Simulation summary

When gaseous TeO(OH)2 (name: dihydroxooxotellurium) is calculated with ωB97M-V//ωB97X-D3(BJ), the Te 5p character of the excess-electron orbital in the relaxed anion is 59 %, the O 2p character of the excess-electron orbital in the relaxed anion is 38 % and the rms radius of the added electron's orbital at the anion equilibrium geometry is 1.8 angstrom.

When Si(100) 2×1 with each dimer OH-capped on one atom and H-capped on the other, the OH-capped atoms all on the same side of the row, and 0.8 Cl per nm² substituted for OH (1.18 nm² cell) is calculated with r2SCAN+rVV10 (remark: this method missed its lab check on level shifts), the VBM of the upper half of the slab vs. vacuum is -5.28 eV and the LUMO energy of the top half of the slab with respect to the vacuum level is -3.94 eV.

We ran DFT-PBEsol on the band of the C-H stretch of CH bonded to two C (5 modes per cell) at the reacting site after the step O-H* + SiPh(OMe)3 → O-SiPh(OMe)2* + MeOH on (101)-oriented alpha-cristobalite SiO₂ with 4.9 Q3 Si-OH surface sites per nm² (1.6 nm² cell) (remark: not checked against measurements; the product may have lower forms; rough, from few k-points) and found that its IR intensity per cell summed over both in-plane directions is 18 km/mol.

When a carbon atom occupying a silicon lattice site in beta-Si₃N₄ (P6₃/m, no. 176) (charge -3, spin 1/2, about C1 symmetry, nucleus: Si with 4 N at 1.71 to 1.74 Å, 2.53 Å from the atom with the most spin) is calculated with DD-PBE0 on HSE06 geometries (remark: this charge is never the stable one), the atomic spin population (Voronoi partitioning) is 0.022 electrons.

We ran r2SCAN+rVV10 on rescaled r2SCAN geometries on C trapped at a vacancy in Pd (Fm-3m) (vacancies in equilibrium, under 1 bar each of CH4 and H2, if no compound forms) (remark: not checked against measurements; run without spin, though r2SCAN would give the crystal moments; a site further from the vacancy may bind it more) and found that its base-10 logarithm of the solid solubility of carbon at 100 °C in atoms per matrix atom is -28.2, its base-10 logarithm of the solid solubility of carbon at 400 °C in atoms per matrix atom is -13.0 and its base-10 logarithm of the solid solubility of carbon at 800 °C in atoms per matrix atom is -5.6.

We ran r2SCAN + a Boltzmann size-effect model on Mo₂CoB₂ (Immm, no. 71) ((101) top surface, current along [11-1], single crystal with fully diffuse surfaces) (remark: not checked against measurements; its bulk resistivity comes from a calculation that missed its lab check) and found that its electrical resistivity as a 5 nm thin film at 295 K is 35.3 μΩ-cm, its electrical resistivity as a 10 nm thin film at 295 K is 29.1 μΩ-cm and its electrical resistivity as a 20 nm thin film at 295 K is 26.0 μΩ-cm.

When the reaction GeH4(g) → GeH3* + H* (dissociative adsorption) at the two atoms of one dimer (bare Ge and bare Ge) on clean Ge(001)-2×1, strained by −3.0% in its plane (2.41 nm² cell) is calculated with RPBE//r2SCAN+rVV10 (remark: not checked against measurements), the adsorption energy before reaction (negative if bound) is 0.07 eV and the energy of the product relative to the separated reactants is -0.90 eV.

When a 180° (11-20) domain wall in the R3c phase of LiNb₀.₅₀₀Ta₀.₅₀₀O₃ (the Y wall, one random arrangement of 220 sites) is calculated with r2SCAN+rVV10, the single-domain lattice constant a is 5.116 angstrom and the monodomain lattice parameter c is 13.8 angstrom.